Computed values

| formula | symmetry | case | measured | functional | calculated minimum direct band gap [eV] |
|---|---|---|---|---|---|
| FrKCl2 (11-20) surface | R-3m, No. 166 | film 7.0 angstroms in thickness | - | r2SCAN | 4.478 |
| diamond (carbon) | - | - | smallest direct gap 7.3 eV (diamond) | HSE06 | 6.997 |